Crystal  System  Functional  Remark  Transition-state energy (relative to the separated reactants) [eV]
hydroxylated α-cristobalite SiO2(101) with 4.9 single silanols per nm²  reaction O-Ta(NMe2)4* + H → O-Ta(NMe2)3* + HNMe2 (ligand's removal by a hydrogen atom; following O-H* + Ta(NMe2)5 → O-Ta(NMe2)4* + HNMe2; the grafted Ta is bonded to one O of the surface), 1.63 nm² cell  r2SCAN+rVV10  not checked against measurements  -0.49